Computed values

DD-PBE0 on HSE06 geometries run on hexagonal La2O3 (space group P-3m1), Ge on La's site next to Ge on La's site, charge -1, spin 1/2, about C1 symmetry, nucleus: La with 7 O at 2.30 to 2.93 Å, 3.82 Å from the atom with the most spin (remark: this charge is never the stable one; the isotropic part lacks core polarization) finished: isotropic hyperfine constant a_iso of ¹³⁹La = 32.4 MHz, axial component T of the ¹³⁹La A-tensor (A∥ = a_iso + 2T) = 2.53 MHz